Computed values

r2SCAN+rVV10 run on otherwise hydrogen-covered silicon (111) face, band of the bend of GeH bonded to three Si (2 modes per cell) at the reacting site before the step Cl* + H* → HCl(g) (at two neighbouring top atoms (Ge-Cl and Ge-H)), A_cell = 1.2 nm² finished: ν̃_harm of the band's lowest-wavenumber component = 566 cm⁻¹, harmonic wave number of the uppermost mode in the band = 575 cm⁻¹
r2SCAN+rVV10 run on clean Rh(111), band of the C-H stretch of CH3 bonded to N (the higher in wavenumber of 2 such; 2 modes per cell) at the reacting site before the step NMe2* + H* → HNMe2 (earlier: HNMe2 dissociates at a bond to H), A_cell = 1.0 nm² (remark: such values missed their lab check in r2SCAN+rVV10) finished: ν̃_harm of the band's lowest-wavenumber component = 2991 cm⁻¹, harmonic wave number of the uppermost mode in the band = 2997 cm⁻¹